First-principles data

hybrid DFT (HSE06) run on wurtzite gallium(III) nitride (space group P6_3mc), P-P pair (P_N–P_N), charge +1, spin 1/2, about Cs symmetry, nucleus: Ga with 3 N at 1.92 to 1.93 Å and 1 P at 2.23 Å, 2.23 Å from the atom with the most spin, mean of 2 alike (remark: this charge is never the stable one; the isotropic part lacks core polarization) finished: ⁶⁹Ga isotropic hyperfine coupling = -27.6 MHz, dipolar hyperfine coupling T(⁶⁹Ga) (A∥ = A_iso + 2T) = -1.25 MHz